Sr-Ni-Cu compound SrNiCu$_{2}$ [R$\bar{3}$m]; mBEEF; DOS near E$_{F}$ (about ±0.2 eV) 0.459 states/eV per atom; average electron speed at the Fermi level 5.243 10⁵ m/s
Lu4Au3Li [P4/mmm]; HSE12s; lowest Γ-point phonon frequency excluding acoustic modes (imaginary reported as negative) 36.95 1/cm
Zr-Ir-Cd compound Zr$_{2}$Ir$_{3}$Cd$_{2}$ [R$\bar{3}$m], -1.2% [1$\bar{1}$00] uniaxial strain; r²SCAN; c 21.80 Å; density ρ 12.41 g/cm^3; average nearest-neighbour interatomic distance 2.731 Å; smallest first-neighbour distance of iridium 2.677 Å; distance from iridium to the furthest atom in its first coordination sphere 3.102 Å; ⟨ε$_{⊥}$⟩ 0.423 %
zirconium tungsten germanide (ZrWGe) [P$\bar{6}$2m]; GGA-PBEsol; E$_{f}$ -0.42 eV atom⁻¹